Computed values

Task: estimate the DFT-r2SCAN result for Mg3MnO4 (C2/m) (+1.5% uniaxial strain along [001]).
Answer: net magnetic moment 0.00 μB per atom

Q: What does RPBE give for tetragonal rutile VO$_{2}$?
A: The density of states within about 0.2 eV of the Fermi level is 0.535 states/eV per atom, the spin polarisation near the Fermi level is 99.90 % and the largest spin moment on one atom is 1.082 μB.